BAl3Sb4 (space group R3m, #160), at 1.5 GPa by LDA -> electronic density of states near the Fermi level (within about 0.2 eV) 0.033 states/eV per atom
bismuth oxysulphide (Bi2O2S) (space group Pnnm, #58), -0.5% [001] uniaxial strain by PET-MAD-S 1.6 (machine-learned potential) -> average volume per atom 17.9 Å^3/atom
zirconium trisulphide (ZrS3) (space group P21/m, #11), +2% [100] uniaxial strain by r2SCAN+D3(BJ) -> average volume per atom 21.1 Å^3/atom
Bi3AlO (space group Pm-3m) by PBEsol+SOC -> electronic density of states near the Fermi level (within about 0.2 eV) 0.385 states/eV per atom
silver zinc gallium selenide AgZn2GaSe4 (space group I-42m, #121), +2.4% axial strain along [110] at fixed cross-section by HSE06 -> frequency of the lowest Γ-point optical mode (negative values denote imaginary frequencies) 49.76 cm^-1
intermetallic Ti5Cu (space group Cmmm, #65), in the V5Cu lattice by PET-MAD-S 1.6 (machine-learned potential) -> frequency of the lowest Γ-point optical mode (negative values denote imaginary frequencies) 101.9 cm^-1
ordered Ge0.8Sn0.1Si0.1 (space group Cm, #8) by SOGGA (remark: doubtful: it includes the strain energy of another functional's geometry) -> enthalpy of formation 0.03 eV/atom
thallium cobalt trichloride (TlCoCl3) (space group P63/mmc, #194), ε_biax = -2.4% in the (10-10) plane by HSE06 -> highest spin moment of any atom 2.695 Bohr magnetons, energy relative to the unstrained structure 4.406 meV/atom, mean in-plane stress σ∥ (positive = tensile) -1.203 GPa
cesium potassium aluminum hydride Cs2KAlH6 (space group Fm-3m, #225) by r²SCAN -> lattice parameter a 8.842 Å, calculated density 3.247 g/cc, average nearest-neighbor distance ⟨dNN⟩ 2.139 Å
intermetallic IrAl5 (space group Pmmm, #47) by PBEsol -> average volume per atom 15.0 Å^3/atom
CdZnHg2STe3 (space group Amm2), -0.8% biaxial strain in the (001) plane by r²SCAN -> theoretical energy gap 0.22 eV
zirconium molybdenum nitride ZrMoN (space group P4/nmm, #129), +1% [110] uniaxial strain by WC -> electronic density of states near the Fermi level (within about 0.2 eV) 0.430 states/eV per atom
TlInCl2F4 (space group C2/m, #12) by PBEsol (remark: without LO-TO splitting) -> highest optical phonon frequency at Γ 461 cm^-1
hafnium tin zirconium oxide HfSn3Zr4O2 (space group Fmmm, #69) by PBEsol -> bulk elastic modulus 114 GPa
Sn2Ge3S2Se3 (space group R3m), at 2 GPa by PET-MAD-S 1.6 (machine-learned potential) -> frequency of the lowest Γ-point optical mode (negative values denote imaginary frequencies) 42.48 cm^-1
intermetallic NiPtAl2 (space group P4/mmm, #123), +1.6% [001] uniaxial strain by r²SCAN -> frequency of the lowest Γ-point optical mode (negative values denote imaginary frequencies) 102.1 cm^-1
LaTiO (space group P4/nmm) by rVV10 -> average volume per atom 18.2 Å^3/atom
Ag2GeTe3 (space group Imm2, #44) by LDA (remark: doubtful: it includes the strain energy of another functional's geometry) -> enthalpy of formation 0.02 eV/atom
intermetallic W2IrNi (space group P4/mmm, #123) by r²SCAN -> average volume per atom 14.0 Å^3/atom
intermetallic Nb5Ru (space group P4/mmm, #123), +1.6% [100] uniaxial strain by r²SCAN (remark: without LO-TO splitting) -> highest optical phonon frequency at Γ 247 cm^-1
Be5Pt (space group F-43m), -1.2% biaxial strain in the (001) plane by MS0 -> energy relative to the unstrained structure 3.812 meV/atom, mean in-plane stress σ∥ (positive = tensile) -5.903 GPa
ZrNi6Al (space group P4/mmm), +3% biaxial strain in the (110) plane by EAM (force field) -> energy relative to the unstrained structure 14.09 meV/atom, mean in-plane stress σ∥ (positive = tensile) 5.713 GPa
BaAgI2Br (space group C2, #5) by r2SCAN+D3(BJ) -> frequency of the lowest Γ-point optical mode (negative values denote imaginary frequencies) 11.66 cm^-1, average electronic part of the relative permittivity 3.928, directionally averaged long-wavelength refractive index 1.982
silver chromium nickel selenide AgCr4NiSe8 (space group F-43m, #216) by HSE12 (remark: doubtful) -> theoretical energy gap 0.00 eV